First-principles data

monoclinic hafnium oxide [P21/c], Nb–N complex (Nb_Hf–N_i), charge -1, spin 1/2, about C1 symmetry, nucleus: Hf with 7 O at 2.05 to 2.24 Å, 4.09 Å from the atom with the most spin by DFT-HSE06 (remark: hardly checked against measurements for such a metal; this charge is never the stable one; the isotropic part lacks core polarization) → principal component of A(¹⁷⁷Hf) with the smallest absolute value 5.19 MHz, intermediate-magnitude principal value of the ¹⁷⁷Hf hyperfine tensor 5.22 MHz, largest-magnitude principal value of the ¹⁷⁷Hf hyperfine tensor 6.81 MHz